Simulation summary

[binary-encounter-Bethe (BEB) theory on G0W0 levels//ωB97X-D3(BJ)] gaseous SiHClI, name: chloroiodosilyl radical (remark: this method missed its lab check): maximum of the total ionization cross section σ_ion(E) for electron collisions = 12.7 Å²
[r²SCAN+rVV10//rev-vdW-DF2] dissociation of adsorbed SiHCH3 into adsorbed CH3 and SiH on the (110) surface of tetragonal MoSi2, Mo/Si-terminated (remark: the same calculation in rev-vdW-DF2 missed its lab check): reaction barrier measured from the adsorbed reactant = 1.09 eV
[r²SCAN ΔSCF on r²SCAN+rVV10 geometries] Ru(0001) slab with an ordered (2×2) overlayer of O adatoms in threefold hcp positions (¼ monolayer), Zn atom (bonded to 2 C, and to Ru of the surface) of intact adsorbed ZnEt2, surface coverage 0.57 nm⁻² (remark: not checked against measurements; at best metastable, as a reacted form is lower): work-function-corrected Zn 2p3/2 core-level shift relative to Zn bonded to 2 C in gaseous ZnEt2 (adsorbate-free surface Φ added) = -1.88 eV, initial-state part of the Zn 2p3/2 shift (relative to Zn bonded to 2 C in gaseous ZnEt2, after adding the adsorbate-free surface's work function) = 0.57 eV, final-state (screening) part of the Zn 2p3/2 shift (relative to Zn bonded to 2 C in gaseous ZnEt2, after adding the adsorbate-free surface's work function) = -2.45 eV
[r²SCAN+rVV10] GaN(0001), 3/4 OH- and 1/4 H2O-terminated at the surface Ga atoms, reaction O-H* + ZnEt2 → O-ZnEt* + C2H6 (first ligand exchange), 1.05 nm² simulation cell (remark: other bonds change too; the polar slab has an unscreened field; the saddle covers only a later part of the step): net Bader charge of the reacting O atom at the saddle point = -1.26 e, net Bader charge of the reacting H atom at the saddle point = -0.02 e, net Bader charge of the reacting Zn atom at the saddle point = 1.08 e, net Bader charge of the reacting C atom at the saddle point = 0.05 e
[r2SCAN] a-In-Zn-O (cation ratio In:Zn = 2:1), O atom (bonded to 3 In; to 2 In and 1 Zn without the defect; 2.02 Å from the defect) at interstitial H (charge +1; as a hydroxyl; nearest metals In at 2.6 Å, Zn at 2.6 Å, In at 2.7 Å, In at 2.7 Å and In at 3.0 Å) (remark: such values missed their lab check; a learned potential made the glass; includes a lasting rearrangement of the glass): ¹⁷O quadrupolar coupling constant C_Q = 3.51 MHz, quadrupole asymmetry parameter η = 0.88
[rev-vdW-DF2] CCHCHCHCC adsorbed on Ir(100) (remark: this method missed its lab check): formation energy relative to CH4(g) and H2(g) = 5.50 eV
[r2SCAN] an extra Fe atom in organosilicate glass (SiCOH) with CH2 as a quarter of its bridges, charge +2, mean over cells' lowest sites (remark: this method missed its lab check; the glass is a bond-switching model): nearest-neighbor distance of Fe = 2.00 Å
[r²SCAN+rVV10] freestanding ZrO2 membrane with (100) faces and 6 cation layers, derived from the centrosymmetric Pbcn polymorph, indexing cell: 5.0 × 5.6 × 5.2 Å, surface substitution: O → 2 F, count on each face: 1 per 29 Å² cell (remark: not checked against measurements): parent-crystal ΔE vs. bulk monoclinic (P21/c) = 142.5 meV per cation
[RPBE//rev-vdW-DF2] Si3H8/C54-TiSi2(111) (Si termination, CH3CH(CH3)O precoverage 4.4 nm⁻²), periodic surface cell of 1.36 square nanometres (remark: the same calculation in rev-vdW-DF2 missed its lab check on clean surfaces; the surface itself rearranges; the layer rearranges into a lower form than its reference; an adsorbed state may be short-lived; it may split as it lands; the search may have missed a lower arrangement of the layer): adsorption energy E_ads (negative = bound) = 0.19 eV
[optB88-vdW//rev-vdW-DF2] H loss from adsorbed SiH3N(CH3)2 to give SiH2N(CH3)2* and H* on the Co/Si termination of CoSi(100) after preadsorption of 8.5 Cl atoms nm⁻², periodic surface cell of 1.17 square nanometres (remark: the same calculation in rev-vdW-DF2 missed its lab check on clean surfaces' barriers; the surface itself rearranges; the layer rearranges into a higher form than its reference, and a lower one may exist; it binds differently on the clean surface): transition-state energy relative to that on the clean surface, both referenced to the gas phase = 2.29 eV
[r2SCAN] monoclinic HfO2, pair made of an In substitutional on Hf and an interstitial Li atom, lowest-energy configuration for each charge state (remark: not checked against measurements): lowest principal value of the force dipole tensor at defect charge q = 0 (positive when it dilates the crystal) = 2.5 eV, second-largest principal component of the elastic dipole tensor for charge state 0 (positive if the defect expands the lattice) = 4.9 eV, largest principal value of the elastic dipole tensor in charge state 0 (positive for lattice expansion) = 11.2 eV
[LAK] Al site occupied by Sr in a stack of amorphous Al2O3 between two Mo(110) contacts with an extra 6.2 O per nm², 2.4 Å off the electrode's outermost plane at interface 1, site: 5 O, 8.9×10¹³ per cm² (remark: one site in one model; not checked against measurements): formation energy at the electrode's Fermi level (against fcc Sr and fcc Al) = 1.90 eV